Q: What does PBEsol give for Li4SrAs2 (space group R-3m)?
A: The E_form is -0.87 eV per atom.